First-principles data

| Crystal | Case | Functional | Remark | Defect-induced shift of the same atom's O K-edge onset [eV] | Centre-of-gravity shift of the O K-edge absorption spectrum with respect to the same atom in the defect-free cell [eV] |
|---|---|---|---|---|---|
| amorphous InGaZnO$_{4}$ | O atom (neighbours Ga at 1.90 Å (which has 5 O), In at 2.09 Å (6 O), In at 2.10 Å (5 O); 2.55 Å from the defect) at an O vacancy (charge +2; the missing O was bonded to 2 In and 1 Zn; nearest metals Zn at 2.1 Å, In at 2.2 Å, In at 2.4 Å, Ga at 3.1 Å and Ga at 3.4 Å) | r²SCAN with half a core hole | such values missed their lab check; a learned potential made the glass | -0.28 | -0.49 |